{"compound": "adsorbate-free Cu(111) against model SiOCH (methylated a-SiO2, 2.8 Si-bound CH3 and 1.4 OH per square nanometre)", "system": "initial uptake of RuO4 after the inhibitor 2,2,6,6-tetramethyl-3,5-heptanedione (enol) (100 Pa; a layer with a one-molecule gap in each cell wherever it stays), at 10 Pa precursor", "method": "transition-state theory on r²SCAN+rVV10 (no better than guessing on published processes)", "remark": "this method missed its lab check on sticking probabilities; first steps on ideal surfaces, not a film's selectivity; one patch of a glass that a learned potential made; the slab may have a lower form; this approach missed its lab check on selectivity; uptake on Cu(111) may be too high; uptake on SiOCH may be too low", "base-10 logarithm of the uptake rate on Cu(111) relative to SiOCH at 150 °C": 13.2, "base-10 logarithm of the uptake rate on Cu(111) relative to SiOCH at 250 °C": 11.5, "base-10 logarithm of the uptake rate on Cu(111) relative to SiOCH at 350 °C": 10.2}